{"formula": "Ga5P3Se3", "sg": "Pmm2", "xc": "MACE-MPA-0 (machine-learned potential)", "shear modulus (Hill average) [GPa]": 28.75, "Young's modulus (Hill average) [GPa]": 73.13, "Poisson's ratio (Hill average)": 0.272, "longitudinal speed of sound in a polycrystal [km/s]": 4.550, "transverse speed of sound in a polycrystal [km/s]": 2.546, "elastic Debye temperature [K]": 296.3}
{"formula": "monoclinic Mg2Zr3O8", "sg": "C2/m, no. 12", "xc": "DFT (r2SCAN)", "energy of formation [eV/atom]": -3.33}
{"formula": "MgAl2Se3S", "sg": "Cm", "xc": "r²SCAN+D3(BJ)-ATM", "remark": "doubtful", "hole mass (harmonic mean over directions) [m_e]": 0.816}
{"formula": "PtCu2Al", "sg": "P4/mmm", "xc": "rVV10+SOC", "density of states within about 0.4 eV of the Fermi level [states/eV per atom]": 0.364}